With HSE06, we obtain for the (11-20) facet of trigonal BiMnCsCl6 (P312, #149) (t_film = 3.4 Å) a net magnetization of 0.56 μ_B/atom.
With r2SCAN, we obtain for MgZn3S2TeSe (Pm) an incompressibility of 60 GPa.
Calculations on neutral interstitial S in rhombohedral Sc8C3NS3 (R-3m, #166) (30-atom supercell, elemental reference states) with PBEsol yield a formation energy E_f of -4.19 eV.
With PBEsol, we obtain for a neutral Zn vacancy (next to 12 Zn) in AgZn4 (I4/mmm) (25-atom cell) a density of electronic states g(E) within roughly 0.4 eV on either side of the Fermi level of 0.270 states/eV per atom.
Calculations on Sb substituting for Ge in Na2CdGeSe4 (I-4) (1 in 4) with LDA yield a total spin magnetic moment of the cell of 0.917 μB and a largest local spin magnetic moment μ_spin of 0.093 μB.
With optB86b-vdW, we obtain for Zr3AuN (Pm-3m) a cell volume per atom of 17.4 Å^3/atom.
With r2SCAN, we obtain for the (110) facet of tetragonal Al5NiPd4 (P4/mmm, #123) (t_film = 8.5 Å) a specific surface energy of 1.39 J m⁻².
Calculations on tetragonal In2CdAlAg4La2 (P4mm, #99) with r2SCAN yield a density of electronic states g(E) within roughly 0.4 eV on either side of the Fermi level of 0.630 states/eV per atom.
Calculations on Bi substituting for W (site 2 of 2) in orthorhombic MoW2NbS8 (Pmm2, #25) (1 in every 4 substituted) with rev-vdW-DF2 yield a density of electronic states g(E) within roughly 0.4 eV on either side of the Fermi level of 0.422 states/eV per atom.
With MS-B86bl, we obtain for Ni substituting for Fe in FeB4 (Pnnm) (1 in 8) a density of electronic states g(E) within roughly 0.4 eV on either side of the Fermi level of 0.311 states/eV per atom.
Calculations on monoclinic Y6As5Bi (C2/m, #12) with r2SCAN yield a density of electronic states g(E) within roughly 0.4 eV on either side of the Fermi level of 0.101 states/eV per atom.
With DD-PBE0, we obtain for monoclinic HfGeO4 (C2/c, #15) a calculated width of the largest electronic gap close to EF of 6.555 eV and a calculated energy of the lowest unoccupied state relative to the highest occupied state of 6.555 eV.